Calculated properties

InTi3N (Pm-3m), +1.5% uniaxial strain along [001]; LDA (remark: without LO-TO splitting); highest zone-center phonon frequency: 638 cm⁻¹
NiPd5 (Cmmm); PET-OMat-S (machine-learned potential); volume: 14.6 Å³ per atom
YCu2ScO4 (P-3m1), on the lattice of ScCu2InO4; r2SCAN; calculated smallest direct gap: 2.667 eV
Ti4SbN2S (P-6m2), on the lattice of Ti4AsN2S; PBEsol; resistivity at 300 K: 22.1 μΩ cm
HfBa2S4 (I4/mmm), -2.25% biaxial strain in the (001) plane; LDA; energy relative to the unstrained cell: 14.27 meV/atom; mean in-plane stress, positive in tension: -4.077 GPa
AgMgCsS2 (Cmme); r²SCAN+D3(BJ); lowest optical phonon at the zone centre (negative if imaginary): 32.86 cm⁻¹; mean electronic relative permittivity: 4.216; long-wavelength refractive index (mean over directions): 2.053
TaPO5 (P4/nmm); PBEsol; lowest optical phonon at the zone centre (negative if imaginary): 36.81 cm⁻¹; mean electronic relative permittivity: 4.057; long-wavelength refractive index (mean over directions): 2.014; birefringence (extraordinary less ordinary index): 0.063
Al2CuAsSe2 (I-4m2); HSE06; formation energy: -0.74 eV per atom